DFT results

| compound | symmetry | system | theory | remark | result | experiment |
|---|---|---|---|---|---|---|
| cubic Cr2 Mg1 Se4 | Fd-3m, cubic | - | PBEsol | - | Poisson's ratio (Voigt–Reuss–Hill average) 0.351; v$_{L}$ (polycrystal) 4.608 km/s; transverse sound velocity v$_{t}$ of the polycrystalline aggregate 2.209 km/s; Debye temperature from elastic constants 266.8 K | - |
| TlI | I4/mmm | neutral I vacancy, under +1% of biaxial strain in the (001) plane, 32-atom cell | PBE | - | mean outward NN displacement Δr around the defect 0.112 angstrom; largest atomic shift in the host crystal 0.121 angstrom | - |
| rhombohedral Br1 K1 O3 | R3m, rhombohedral | (11-20) facet, 8.9 Å thin film | PBEsol | - | surface energy per unit area 0.16 J m⁻² | - |
| monoclinic ordered BiSbS$_{1.5}$Te$_{1.5}$ | Cm, monoclinic | 2D form, 1 layer thick | PBE+D3(BJ) | - | energy of cleavage 0.39 J m⁻² | - |
| monoclinic N8 Nb4 Ta3 V1 | Cm, monoclinic | neutral Nb vacancy defect (site 2 of 4), pure-element reservoirs, 32-atom supercell | PBEsol | - | formation energy E$_{f}$ 4.04 eV | - |
| rhombohedral ordered Hg$_{0.5}$Zn$_{0.5}$Te | R3m, rhombohedral | neutral Te-on-Zn antisite, pure-element reservoirs, 28-atom supercell | PBE | - | formation energy E$_{f}$ 2.18 eV | - |
| tetragonal Hf2 N2 O1 | I4/mmm, tetragonal | (1 0 1) facet, 7.4 Å thin film | HSE06@PBE | - | calculated E$_{g}$ 3.85 eV | - |
| Ga2NP | P3m1 | (11-20) surface, 3.5 Å film | PBE+D3(BJ) | - | EA 3.06 eV | - |
| SnGeSe2 | Pmc21 | sheet, 1 layer | rev-vdW-DF2 | - | E$_{f}$ -0.21 eV/atom | - |
| orthorhombic O9 Pb3 Ti2 Zr1 | Pmm2, orthorhombic | - | PBE | - | a-axis lattice constant 3.947 angstrom; unit cell dimension b 11.75 angstrom | - |
| orthorhombic Ge1 O4 V1 | Cmmm, orthorhombic | (1 0 0) facet, 9.5 Å thin film | MACE-MPA-0 (machine-learned potential) | - | surface energy per unit area 0.82 J m⁻² | - |
| hexagonal Mo1 Te4 Ti1 | P-6m2, hexagonal | Sb dopant on a Te site (next to 3 Mo), +1.5% equibiaxial strain parallel to (0001), Sb doping level 6.25% | rev-vdW-DF2 | - | density of states N(E) averaged over approximately E$_{F}$ ± 0.4 eV 0.558 states/eV per atom | - |
| L12 CoNi$_{3}$ | - | - | r2SCAN | - | density of states N(E) averaged over approximately E$_{F}$ ± 0.4 eV 1.286 states/eV per atom; electron spin polarization in an energy window around E$_{F}$ -79.94 %; highest spin moment of any atom 1.981 μ_B | CoNi3 (Fm-3m): ordered moment 1.9 μB (for Co, neutron diffraction) |
| alpha-ZrNBr | - | 2D form, 3L | r²SCAN+D3(BJ) | - | ionization potential 6.69 eV | - |
| rhombohedral S1 Se1 W1 | R3m, rhombohedral | 2D form, 1 layer thick | PBE+D3(BJ) | doubtful | EA 3.23 eV | - |
| IrPtGeSi | Pmn21 | (100) surface, 3.6 Å film | vdW-DF2 | doubtful: it includes the strain energy of another functional's geometry | surface energy per unit area 0.68 J m⁻² | - |